{"compound": "Lu-doped wurtzite AlN with Lu on 33.3% of cation sites", "system": "(0001) film at -1% biaxial strain, one quasi-random Al32Lu16N48 cell, single domain", "method": "r²SCAN+rVV10", "clamped-ion piezoelectric constant e33 [C/m²]": -0.55, "internal-strain part of the piezoelectric constant e33 [C/m²]": 2.42, "clamped-ion elastic constant C33 [GPa]": 380}
{"compound": "gas-phase reaction Nb(OMe)5 + NH3 → Nb(NH2)(OMe)4 + MeOH", "method": "r²SCAN-D4//PBE0-D3(BJ)", "remark": "not checked against measurements", "reaction enthalpy at 298 K [kJ/mol]": 51.2}
{"compound": "CH3C(CH2)CC(CH2)CH3* + O* → CH3C(CH)CC(CH2)CH3* + OH* step on the (10-11) surface of Ru", "method": "RPBE//rev-vdW-DF2", "activation barrier from the separately adsorbed reactants [eV]": 1.22}
{"compound": "heavily doped Ge (Fd-3m) with In substituting for 1.56% of the host atoms (6.8×10²⁰ cm⁻³)", "system": "periodic array of neutral dopants, at the undoped r2SCAN lattice, no spin-orbit coupling, conduction band edge taken at L", "method": "r²SCAN", "remark": "not checked against measurements", "energy of the conduction valley at Γ relative to the band edge (undoped host) [eV]": -0.062, "change on doping in the energy of the conduction valley at Γ relative to the band edge [eV]": 0.011, "energy of the conduction valley at 0.81 of the way from Γ to X relative to the band edge (undoped host) [eV]": 0.346, "change on doping in the energy of the conduction valley at 0.81 of the way from Γ to X relative to the band edge [eV]": -0.009}
{"compound": "rhodium metal", "space_group": "Fm-3m, #225", "system": "under a constant hydrostatic pressure of 8 GPa, in tension along [111], other stresses relaxed, stress and strain counted from the hydrostatic state", "method": "r²SCAN", "remark": "run without spin, though a magnetic state lies lower at the highest stress; past the first instability in r2SCAN", "transverse strain (perpendicular to the load and to [1-10], at 10% tensile strain) [%]": -1.7, "transverse strain (perpendicular to the load and to [1-10], at 12.5% tensile strain) [%]": -2.0, "transverse strain (perpendicular to the load and to [1-10], at 15% tensile strain) [%]": -2.4, "transverse strain (perpendicular to the load and to [1-10], at 17.5% tensile strain) [%]": -2.7, "transverse strain (perpendicular to the load and to [1-10], at 20% tensile strain) [%]": -2.9, "transverse strain (perpendicular to the load and to [1-10], at 22.5% tensile strain) [%]": -3.2}
{"compound": "gas-phase dissociation SiH2(PMe3) → SiH2 + PMe3", "method": "PBE0-D3(BJ)//ωB97X-D3(BJ)", "remark": "not checked against measurements", "bond dissociation energy at 0 K [eV]": 1.90}
{"compound": "rock salt Al0.75Sc0.25N with Si on 12.5% of the cation sites and compensating vacancies on 4.17% of the cation sites", "system": "stress-free, one quasi-random Al28Sc12Si6N48 cell", "method": "GGA-PBEsol", "remark": "the same calculation in r2SCAN+rVV10 missed its lab check", "energy relative to the wurtzite phase [meV per formula unit]": 114.0}
{"compound": "reaction RhCp(CO)* → Rh(CO)* + (Cp)* on Al/Rh-terminated RhAl(110)", "method": "r²SCAN+rVV10//rev-vdW-DF2", "remark": "this method puts whole depositions too far uphill", "reaction energy (each species adsorbed separately) [eV]": 0.68}
{"compound": "bromine-passivated (2×1) reconstruction of the silicon (001) surface, outside the reaction site", "system": "reaction Si2H6(g) → Si2H5* + H* (dissociative adsorption) at the two atoms of one dimer (bare Si and bare Si), 2.36 nm² cell", "method": "transition-state theory on HSE06-D3(BJ)//r²SCAN+rVV10 with a ωB97M-V cluster correction", "remark": "r2SCAN+rVV10 missed its lab check on barriers", "log10 of the rate constant of crossing the barrier in s⁻¹ (from the adsorbed state, 800 °C)": 11.1, "log10 of the rate constant of crossing the barrier in s⁻¹ (from the adsorbed state, 1000 °C)": 11.3}
{"compound": "polar orthorhombic (Pca21) Hf0.5Zr0.5O2 with Te on 12.5% of the cation sites", "system": "stress-free, one quasi-random Hf14Zr14Te4O64 cell", "method": "GGA-PBEsol", "remark": "not checked against measurements", "theoretical band gap (counting any defect levels) [eV]": 3.04}
{"compound": "elementary step CHCHCC* → CCHCC* + H* at the Al/Co-terminated (110) surface of CoAl", "method": "rev-vdW-DF2", "remark": "not checked against measurements", "reaction energy (each species adsorbed separately) [eV]": -0.14}
{"compound": "the aqueous oxidation of the Si-Si bond of SiH-Si under the dimer of a nine-atom cage cut from Si(100) and capped with H (a cluster model of silicon) by H2O2", "system": "3 further explicit waters, etchant at 1 mol/L, multistep oxidation", "method": "r²SCAN-D4/SMD//B3LYP-D4", "remark": "this method missed its lab check; in ωB97M-V/SMD it lies below a neighboring minimum, so is no barrier from that side", "Gibbs energy of the first transition state relative to the separated reactants (Si-O forms and 2 H transfers, 25 °C) [kJ/mol]": 75.6}
{"compound": "ScAl", "space_group": "Pm-3m, #221", "system": "interstitial F diffusion, at the highest saddle for diffusion in three dimensions, F next to 1 Al and 2 Sc", "method": "r²SCAN", "Bader charge of F [e]": -1.00, "Bader volume of F [Å³]": 10.7}
{"compound": "N,N'-dimethylacetamidine adsorbed on bare Cu(111)", "system": "coverage 1.14 per nm², intact", "method": "r²SCAN+rVV10", "net Bader charge on the adsorbate [e]": 0.04, "work function change on adsorption [eV]": -1.71}
{"compound": "2H-aluminum nitride", "system": "H interstitial (H_i), charge 0, spin 1/2, about C3v symmetry, nucleus: Al with 4 N at 1.89 to 1.92 Å and 1 H at 1.97 Å, 1.97 Å from the atom with the most spin, mean of 3 alike", "method": "HSE", "remark": "this charge is never the stable one; the isotropic part lacks core polarization", "principal ²⁷Al hyperfine value (smallest in size) [MHz]": -10.2, "principal ²⁷Al hyperfine value (middle in size) [MHz]": -14.3, "principal ²⁷Al hyperfine value (largest in size) [MHz]": -14.4}
{"compound": "Si–O scission in SiO2 by NH2OH(aq) (attacking atom: O, cluster model: Si(OH)3-OSiH3)", "system": "3 further explicit waters, etchant at 1 mol/L, associative path", "method": "PBE0-D3(BJ)/SMD//B3LYP-D4", "remark": "this method missed its lab check", "Gibbs energy barrier at 25 °C (largest rise from the reactants or any minimum reached first) [kJ/mol]": 86.4, "log10 of the Eyring rate per bond in s⁻¹ (25 °C, 1 mol/L of etchant)": -2.4}
{"compound": "diamond (carbon)", "system": "substitutional F impurity (FC), net spin 0 μB at charge +1 and 1 μB at charge 0", "method": "DD-r²SCAN", "remark": "such values missed their lab check", "emission width at 0 K (electron capture at charge +1) [eV]": 0.41, "emission width at 0 K (hole capture at charge 0) [eV]": 0.14}
{"compound": "gaseous ScI", "system": "name: scandium monoiodide", "method": "ωB97M-V//ωB97X-D3(BJ)", "remark": "not checked against measurements; a ground state's spin is unsure; probably a little low, as the bonds to iodine come out too short", "vertical electron affinity [eV]": 1.23}
{"compound": "SiH3I adsorbed on Si-terminated MnP-type RhSi(011) (axes b < a < c)", "method": "rev-vdW-DF2", "remark": "this method missed its lab check on binding energies; a pose with a barely broken bond is lower; some starts fell apart, so it may be short-lived", "harmonic free energy of adsorption at 10 Pa (200 °C) [eV]": 0.43, "harmonic free energy of adsorption at 10 Pa (300 °C) [eV]": 0.68, "harmonic free energy of adsorption at 10 Pa (400 °C) [eV]": 0.94}
{"compound": "splitting of an adsorbed C2H6 molecule into 2 CH3 adspecies on Mo(111)", "method": "harmonic transition-state theory on optB88-vdW//rev-vdW-DF2", "remark": "the same calculation in rev-vdW-DF2 missed its lab check on barriers", "log10 of the forward rate constant in s⁻¹ (200 °C)": -5.4, "log10 of the forward rate constant in s⁻¹ (300 °C)": -2.2, "log10 of the forward rate constant in s⁻¹ (400 °C)": 0.0, "log10 of the backward rate constant in s⁻¹ (300 °C, per site at unit coverages)": -5.4, "log10 of the reaction probability per collision from the gas (300 °C)": -13.9}
{"compound": "amorphous HfO2 with 6.7 F per nm²", "system": "ligand transfer F* + Ga(NMe2)3 → NMe2* + GaF(NMe2)2, which hands NMe2 to a top Hf atom (originally bonded to 5 F and 1 O), 1.19 nm² cell", "method": "ωB97M-V//r²SCAN+rVV10", "remark": "not checked against measurements; one patch of a glass that a learned potential made; the product has a lower form; the surface is metastable, as it has a lower form", "reaction energy (from the separated reactants to the separated products) [eV]": 0.35, "desorption energy of the gaseous product [eV]": 1.44}
{"compound": "two-atom system of uncharged O and Hg in free space", "system": "lowest electronic state found, spin-unrestricted", "method": "scalar-relativistic r²SCAN", "expectation value of S² (1.8 Å apart)": 0.00, "expectation value of S² (2 Å apart)": 2.02}
{"compound": "loss of CF3 from C2F5I to give CF2I in the gas phase", "system": "parent molecule: pentafluoroiodoethane", "method": "B2GP-PLYP-D3(BJ)//ωB97X-D3(BJ)", "remark": "not checked against measurements", "bond dissociation energy at 0 K [eV]": 3.74}
{"compound": "amorphous InGaZnO4 cooled from the melt at 3 K/ps", "system": "Ga atom (neighbours O at 1.84, 1.85, 1.88 and 1.89 Å; nearest metal Zn at 2.98 Å; 3.36 Å from the defect) at interstitial H (charge +1; as a hydroxyl; nearest metals Zn at 2.3 Å, In at 2.7 Å, In at 2.7 Å, In at 2.8 Å and Zn at 3.0 Å)", "method": "LAK ΔSCF on r²SCAN geometries", "remark": "not checked against measurements; a learned potential made the glass; without the cell's charged background, about 0.2 eV higher per unit of positive charge", "core-level Ga 2p binding-energy shift (relative to its element's mean in the defect-free film) [eV]": -0.02}
{"compound": "the gas-phase ion-pair formation e⁻ + CH2FCHF → C2H3F⁺ + F⁻ + e⁻", "system": "parent molecule: 1,2-difluoroethyl radical", "method": "CCSD(T)//ωB97X-D3(BJ)", "remark": "not checked against measurements", "thermochemical threshold energy at 0 K [eV]": 8.84}
{"compound": "near-interface interstitial H atom in the Al2O3-on-GaN(0001) stack", "system": "0.8 Å into the GaN from interface 2, the N face, (000-1), of GaN against Al2O3, bonded to 1 N at charge +1, bonded to 3 Al at charge -1, Fermi level at the VBM of GaN, against H2 molecules", "method": "r²SCAN", "remark": "one site in one model; not checked against measurements", "formation energy (charge +1) [eV]": -1.33}
{"compound": "an adlayer of CN on Ni(111)", "system": "0.85 nm² cell", "method": "RPBE//rev-vdW-DF2", "remark": "not checked against measurements; the surface itself rearranges; at best metastable in rev-vdW-DF2", "mean formation energy per adsorbate (10.6 per nm², against CH4(g), NH3(g) and H2(g)) [eV]": 3.53}
{"compound": "gas-phase dissociative electron attachment e⁻ + SeCl(NEtMe) → Se(NEtMe)⁻ + Cl", "method": "B2GP-PLYP-D3(BJ)//ωB97X-D3(BJ)", "remark": "not checked against measurements", "thermochemical threshold energy at 0 K [eV]": 1.09}
{"compound": "Pca21-phase ZrO2 with Mo on 6.25% and vacancies on 3.12% of the cation sites, the vacancies compensating the dopant charge", "system": "stress-free, one quasi-random Zr29Mo2O64 cell, single domain, axis 1 the long one and 3 along the polarization as counted from fluorite", "method": "r²SCAN+rVV10", "remark": "not checked against measurements", "elastic constant C44 [GPa]": 76, "elastic constant C55 [GPa]": 75, "elastic constant C66 [GPa]": 110}
{"compound": "single Cl adatom on the Al(111) surface", "method": "GGA-PBEsol", "remark": "the same calculation in r2SCAN+rVV10 missed its lab check on barriers", "hopping diffusion barrier in the easiest direction [eV]": 0.100}
{"compound": "gas-phase dissociation SiF4(NHMe2) → SiF3(NHMe2) + F", "method": "ωB97M-V//ωB97X-D3(BJ)", "remark": "not checked against measurements", "bond dissociation energy at 0 K [eV]": 6.85}
{"compound": "reaction Si3H8* + I* → SiH3SiH2SiH2* + HI* on Si-terminated ZrSi2(021) (axes c < a < b)", "method": "harmonic transition-state theory on RPBE//rev-vdW-DF2", "remark": "the barrier may be too low, as DFT didn't follow the whole path", "log10 of the backward rate constant in s⁻¹ (300 °C, per site at unit coverages)": 3.8}